Calculated properties

Task: estimate the r2SCAN shifted to the HSE06 gap result for La3EuZr4O14 (space group R-3m).
Answer: optical absorption edge at 1 μm⁻¹ (direct transitions only) 3.09 eV, calculated absorption edge offset above Eg 0.06 eV, optical absorption edge at 10 μm⁻¹ (direct transitions only) 7.47 eV, α at 589 nm (direct transitions only) 0.00 per μm and maximum theoretical PV efficiency for a 0.5-micrometer-thick absorber (direct absorption only) 2.5 %

Q: What does r2SCAN+U shifted to the HSE06 gap give for KCoB4O6F3 (space group P21/c)?
A: The optical absorption edge at 1 μm⁻¹ (direct transitions only) is 5.10 eV, the calculated absorption edge offset above Eg is 0.01 eV, the optical absorption edge at 10 μm⁻¹ (direct transitions only) is 8.35 eV, the α at 589 nm (direct transitions only) is 0.00 per μm and the maximum theoretical PV efficiency for a 0.5-micrometer-thick absorber (direct absorption only) is 0.0 %.

Task: estimate the r2SCAN+rVV10 shifted to the HSE06 gap result for C14H14ClNO2S (space group P-1).
Answer: optical absorption edge at 1 μm⁻¹ (direct transitions only) 4.30 eV, calculated absorption edge offset above Eg 0.05 eV, optical absorption edge at 10 μm⁻¹ (direct transitions only) 4.45 eV, α at 589 nm (direct transitions only) 0.00 per μm and maximum theoretical PV efficiency for a 0.5-micrometer-thick absorber (direct absorption only) 0.0 %

Task: estimate the r2SCAN shifted to the HSE06 gap result for K4RaH6 (space group Cmcm).
Answer: optical absorption edge at 1 μm⁻¹ (direct transitions only) 3.90 eV, calculated absorption edge offset above Eg 0.08 eV, optical absorption edge at 10 μm⁻¹ (direct transitions only) 4.44 eV, α at 589 nm (direct transitions only) 0.00 per μm and maximum theoretical PV efficiency for a 0.5-micrometer-thick absorber (direct absorption only) 0.1 %

Q: What does r2SCAN shifted to the HSE06 gap give for Al3B4O12Tl (space group R32, No. 155)?
A: The optical absorption edge at 1 μm⁻¹ (direct transitions only) is 3.78 eV, the calculated absorption edge offset above Eg is 0.55 eV, the optical absorption edge at 10 μm⁻¹ (direct transitions only) is 4.13 eV, the α at 589 nm (direct transitions only) is 0.00 per μm and the maximum theoretical PV efficiency for a 0.5-micrometer-thick absorber (direct absorption only) is 0.5 %.

Q: What does r2SCAN shifted to the HSE06 gap give for CeK2O4Sr (space group P2/m, No. 10)?
A: The optical absorption edge at 1 μm⁻¹ (direct transitions only) is 4.39 eV, the calculated absorption edge offset above Eg is 0.25 eV, the optical absorption edge at 10 μm⁻¹ (direct transitions only) is 4.75 eV, the α at 589 nm (direct transitions only) is 0.00 per μm and the maximum theoretical PV efficiency for a 0.5-micrometer-thick absorber (direct absorption only) is 0.0 %.

Task: estimate the r2SCAN shifted to the HSE06 gap result for ordered Hf0.5Zr0.5O2 (space group I41md, No. 109).
Answer: optical absorption edge at 1 μm⁻¹ (direct transitions only) 6.01 eV, calculated absorption edge offset above Eg 0.08 eV, optical absorption edge at 10 μm⁻¹ (direct transitions only) 6.26 eV, α at 589 nm (direct transitions only) 0.00 per μm and maximum theoretical PV efficiency for a 0.5-micrometer-thick absorber (direct absorption only) 0.0 %

Q: What does r2SCAN+rVV10 shifted to the HSE06 gap give for Cs2RbTlI4 (space group P2/m)?
A: The optical absorption edge at 1 μm⁻¹ (direct transitions only) is 4.36 eV, the calculated absorption edge offset above Eg is 0.14 eV, the optical absorption edge at 10 μm⁻¹ (direct transitions only) is 4.81 eV, the α at 589 nm (direct transitions only) is 0.00 per μm and the maximum theoretical PV efficiency for a 0.5-micrometer-thick absorber (direct absorption only) is 0.0 %.

Q: What does r2SCAN+rVV10 shifted to the HSE06 gap give for C14H15NOS (space group Pc, No. 7)?
A: The optical absorption edge at 1 μm⁻¹ (direct transitions only) is 4.53 eV, the calculated absorption edge offset above Eg is 0.04 eV, the optical absorption edge at 10 μm⁻¹ (direct transitions only) is 4.64 eV, the α at 589 nm (direct transitions only) is 0.00 per μm and the maximum theoretical PV efficiency for a 0.5-micrometer-thick absorber (direct absorption only) is 0.0 %.

Q: What does r2SCAN+U+rVV10 shifted to the HSE06 gap give for Li2MnGeBr6 (space group R3)?
A: The optical absorption edge at 1 μm⁻¹ (direct transitions only) is 3.94 eV, the calculated absorption edge offset above Eg is 0.14 eV, the optical absorption edge at 10 μm⁻¹ (direct transitions only) is 4.04 eV, the α at 589 nm (direct transitions only) is 0.00 per μm and the maximum theoretical PV efficiency for a 0.5-micrometer-thick absorber (direct absorption only) is 0.1 %.

Q: What does r2SCAN+U shifted to the HSE06 gap give for monoclinic double perovskite Lu2MnNiO6?
A: The optical absorption edge at 1 μm⁻¹ (direct transitions only) is 3.39 eV, the calculated absorption edge offset above Eg is 0.24 eV, the optical absorption edge at 10 μm⁻¹ (direct transitions only) is 3.44 eV, the α at 589 nm (direct transitions only) is 0.00 per μm and the maximum theoretical PV efficiency for a 0.5-micrometer-thick absorber (direct absorption only) is 1.6 %.

Task: estimate the r2SCAN+U shifted to the HSE06 gap result for NiAl2O4 (nickel aluminum oxide) (space group Cm, No. 8).
Answer: optical absorption edge at 1 μm⁻¹ (direct transitions only) 4.23 eV, calculated absorption edge offset above Eg 0.00 eV, optical absorption edge at 10 μm⁻¹ (direct transitions only) 5.91 eV, α at 589 nm (direct transitions only) 0.00 per μm and maximum theoretical PV efficiency for a 0.5-micrometer-thick absorber (direct absorption only) 0.0 %

Q: What does r2SCAN+rVV10 shifted to the HSE06 gap give for Cm2SBr4 (space group C2/c)?
A: The optical absorption edge at 1 μm⁻¹ (direct transitions only) is 4.13 eV, the calculated absorption edge offset above Eg is 0.05 eV, the optical absorption edge at 10 μm⁻¹ (direct transitions only) is 4.29 eV, the α at 589 nm (direct transitions only) is 0.00 per μm and the maximum theoretical PV efficiency for a 0.5-micrometer-thick absorber (direct absorption only) is 0.0 %.

Q: What does r2SCAN shifted to the HSE06 gap give for H4KNaPd (space group I-4m2, No. 119)?
A: The optical absorption edge at 1 μm⁻¹ (direct transitions only) is 3.54 eV, the calculated absorption edge offset above Eg is 0.01 eV, the optical absorption edge at 10 μm⁻¹ (direct transitions only) is 4.20 eV, the α at 589 nm (direct transitions only) is 0.00 per μm and the maximum theoretical PV efficiency for a 0.5-micrometer-thick absorber (direct absorption only) is 1.1 %.

Q: What does r2SCAN+rVV10 shifted to the HSE06 gap give for K3GdBr3Cl3 (space group R3)?
A: The optical absorption edge at 1 μm⁻¹ (direct transitions only) is 6.05 eV, the calculated absorption edge offset above Eg is 0.06 eV, the optical absorption edge at 10 μm⁻¹ (direct transitions only) is 7.23 eV, the α at 589 nm (direct transitions only) is 0.00 per μm and the maximum theoretical PV efficiency for a 0.5-micrometer-thick absorber (direct absorption only) is 0.0 %.

Task: estimate the r2SCAN+rVV10 shifted to the HSE06 gap result for Cl6LiPa (space group C2/m, No. 12).
Answer: optical absorption edge at 1 μm⁻¹ (direct transitions only) 4.38 eV, calculated absorption edge offset above Eg 0.29 eV, optical absorption edge at 10 μm⁻¹ (direct transitions only) 4.47 eV, α at 589 nm (direct transitions only) 0.00 per μm and maximum theoretical PV efficiency for a 0.5-micrometer-thick absorber (direct absorption only) 0.0 %

Q: What does r2SCAN shifted to the HSE06 gap with spin–orbit coupling give for Ba2ClH2IO2 (space group P3m1, No. 156)?
A: The optical absorption edge at 1 μm⁻¹ (direct transitions only) is 5.20 eV, the calculated absorption edge offset above Eg is 0.83 eV, the optical absorption edge at 10 μm⁻¹ (direct transitions only) is 5.65 eV, the α at 589 nm (direct transitions only) is 0.00 per μm and the maximum theoretical PV efficiency for a 0.5-micrometer-thick absorber (direct absorption only) is 0.0 %.

Task: estimate the r2SCAN shifted to the HSE06 gap result for F6K2Np (space group Immm, No. 71).
Answer: optical absorption edge at 1 μm⁻¹ (direct transitions only) 4.45 eV, calculated absorption edge offset above Eg 0.46 eV, optical absorption edge at 10 μm⁻¹ (direct transitions only) 7.29 eV, α at 589 nm (direct transitions only) 0.00 per μm and maximum theoretical PV efficiency for a 0.5-micrometer-thick absorber (direct absorption only) 0.0 %

Q: What does r2SCAN shifted to the HSE06 gap give for NaO8PuSeW (space group I-4, No. 82)?
A: The optical absorption edge at 1 μm⁻¹ (direct transitions only) is 2.99 eV, the calculated absorption edge offset above Eg is 0.06 eV, the optical absorption edge at 10 μm⁻¹ (direct transitions only) is 5.15 eV, the α at 589 nm (direct transitions only) is 0.00 per μm and the maximum theoretical PV efficiency for a 0.5-micrometer-thick absorber (direct absorption only) is 3.7 %.

Task: estimate the r2SCAN shifted to the HSE06 gap result for titania(B) (space group C2/m, No. 12).
Answer: optical absorption edge at 1 μm⁻¹ (direct transitions only) 4.58 eV, calculated absorption edge offset above Eg 0.20 eV, optical absorption edge at 10 μm⁻¹ (direct transitions only) 4.80 eV, α at 589 nm (direct transitions only) 0.00 per μm and maximum theoretical PV efficiency for a 0.5-micrometer-thick absorber (direct absorption only) 0.0 %

Q: What does r2SCAN+rVV10 shifted to the HSE06 gap give for CsK2S4Sb (space group I-42m, No. 121)?
A: The optical absorption edge at 1 μm⁻¹ (direct transitions only) is 3.81 eV, the calculated absorption edge offset above Eg is 0.23 eV, the optical absorption edge at 10 μm⁻¹ (direct transitions only) is 4.01 eV, the α at 589 nm (direct transitions only) is 0.00 per μm and the maximum theoretical PV efficiency for a 0.5-micrometer-thick absorber (direct absorption only) is 0.3 %.

Task: estimate the r2SCAN shifted to the HSE06 gap result for Na2TiSi4O11·2H2O (space group P4212).
Answer: optical absorption edge at 1 μm⁻¹ (direct transitions only) 6.26 eV, calculated absorption edge offset above Eg 0.02 eV, optical absorption edge at 10 μm⁻¹ (direct transitions only) 6.32 eV, α at 589 nm (direct transitions only) 0.00 per μm and maximum theoretical PV efficiency for a 0.5-micrometer-thick absorber (direct absorption only) 0.0 %

Task: estimate the r2SCAN+U shifted to the HSE06 gap result for LaV(PO4)2 (space group C2).
Answer: optical absorption edge at 1 μm⁻¹ (direct transitions only) 5.10 eV, calculated absorption edge offset above Eg 1.65 eV, optical absorption edge at 10 μm⁻¹ (direct transitions only) 5.55 eV, α at 589 nm (direct transitions only) 0.00 per μm and maximum theoretical PV efficiency for a 0.5-micrometer-thick absorber (direct absorption only) 0.2 %

Q: What does r2SCAN shifted to the HSE06 gap give for Ba3B6O11F2 (space group P21)?
A: The optical absorption edge at 1 μm⁻¹ (direct transitions only) is 7.59 eV, the calculated absorption edge offset above Eg is 0.51 eV, the optical absorption edge at 10 μm⁻¹ (direct transitions only) is 8.41 eV, the α at 589 nm (direct transitions only) is 0.00 per μm and the maximum theoretical PV efficiency for a 0.5-micrometer-thick absorber (direct absorption only) is 0.0 %.

Q: What does r2SCAN shifted to the HSE06 gap with spin–orbit coupling give for FFr2I (space group P4/nmm, No. 129)?
A: The optical absorption edge at 1 μm⁻¹ (direct transitions only) is 4.39 eV, the calculated absorption edge offset above Eg is 0.08 eV, the optical absorption edge at 10 μm⁻¹ (direct transitions only) is 5.42 eV, the α at 589 nm (direct transitions only) is 0.00 per μm and the maximum theoretical PV efficiency for a 0.5-micrometer-thick absorber (direct absorption only) is 0.0 %.

Q: What does r2SCAN+rVV10 shifted to the HSE06 gap give for CaCl6GeNa2 (space group R3, No. 146)?
A: The optical absorption edge at 1 μm⁻¹ (direct transitions only) is 5.06 eV, the calculated absorption edge offset above Eg is 0.00 eV, the optical absorption edge at 10 μm⁻¹ (direct transitions only) is 5.11 eV, the α at 589 nm (direct transitions only) is 0.00 per μm and the maximum theoretical PV efficiency for a 0.5-micrometer-thick absorber (direct absorption only) is 0.0 %.

Q: What does r2SCAN shifted to the HSE06 gap give for Cu2GdO4Y (space group P-3m1, No. 164)?
A: The optical absorption edge at 1 μm⁻¹ (direct transitions only) is 4.04 eV, the calculated absorption edge offset above Eg is 0.10 eV, the optical absorption edge at 10 μm⁻¹ (direct transitions only) is 4.08 eV, the α at 589 nm (direct transitions only) is 0.00 per μm and the maximum theoretical PV efficiency for a 0.5-micrometer-thick absorber (direct absorption only) is 0.0 %.

Task: estimate the r2SCAN+rVV10 shifted to the HSE06 gap result for C6H4IN3 (space group P21/c).
Answer: optical absorption edge at 1 μm⁻¹ (direct transitions only) 3.82 eV, calculated absorption edge offset above Eg 0.15 eV, optical absorption edge at 10 μm⁻¹ (direct transitions only) 3.95 eV, α at 589 nm (direct transitions only) 0.00 per μm and maximum theoretical PV efficiency for a 0.5-micrometer-thick absorber (direct absorption only) 0.2 %

Task: estimate the r2SCAN shifted to the HSE06 gap result for RbHoO2 (space group R-3m) (remark: 4f levels left out).
Answer: optical absorption edge at 1 μm⁻¹ (direct transitions only) 5.32 eV, calculated absorption edge offset above Eg 0.21 eV, optical absorption edge at 10 μm⁻¹ (direct transitions only) 5.62 eV, α at 589 nm (direct transitions only) 0.00 per μm and maximum theoretical PV efficiency for a 0.5-micrometer-thick absorber (direct absorption only) 0.0 %

Task: estimate the r2SCAN+rVV10 shifted to the HSE06 gap result for Ba4I6O (space group P63mc, No. 186).
Answer: optical absorption edge at 1 μm⁻¹ (direct transitions only) 5.09 eV, calculated absorption edge offset above Eg 0.10 eV, optical absorption edge at 10 μm⁻¹ (direct transitions only) 5.42 eV, α at 589 nm (direct transitions only) 0.00 per μm and maximum theoretical PV efficiency for a 0.5-micrometer-thick absorber (direct absorption only) 0.0 %

Task: estimate the r2SCAN+rVV10 shifted to the HSE06 gap result for CsRb2TlCl4 (space group P2/m).
Answer: optical absorption edge at 1 μm⁻¹ (direct transitions only) 5.23 eV, calculated absorption edge offset above Eg 0.10 eV, optical absorption edge at 10 μm⁻¹ (direct transitions only) 5.62 eV, α at 589 nm (direct transitions only) 0.00 per μm and maximum theoretical PV efficiency for a 0.5-micrometer-thick absorber (direct absorption only) 0.0 %

Q: What does r2SCAN+rVV10 shifted to the HSE06 gap give for Cl6Cs2KPm (space group P21/c, No. 14) (remark: 4f levels left out)?
A: The optical absorption edge at 1 μm⁻¹ (direct transitions only) is 6.70 eV, the calculated absorption edge offset above Eg is 0.08 eV, the optical absorption edge at 10 μm⁻¹ (direct transitions only) is 6.80 eV, the α at 589 nm (direct transitions only) is 0.00 per μm and the maximum theoretical PV efficiency for a 0.5-micrometer-thick absorber (direct absorption only) is 0.0 %.